Simulation summary

1. dissociation step Mo(HCl)NCl2(ad) → MoNCl2(ad) + HCl(ad) on β-Mo2N(001) with mixed Mo/N termination: rev-vdW-DF2 Mo-Cl bond length in the transition state (breaking bond) 3.80 angstrom, magnitude of the TS imaginary frequency with the slab atoms held fixed 54 1/cm, net QTAIM charge on the adsorbate in the transition state -1.03 e, ZPE difference between transition state and initial state 0.00 eV
2. elementary step Mo(CH3)Cl* + * → Mo(CH3)* + Cl* on Mo(321): rev-vdW-DF2 Mo-Cl bond length in the transition state (breaking bond) 3.09 angstrom, magnitude of the TS imaginary frequency with the slab atoms held fixed 59 1/cm, net QTAIM charge on the adsorbate in the transition state -0.76 e, ZPE difference between transition state and initial state -0.02 eV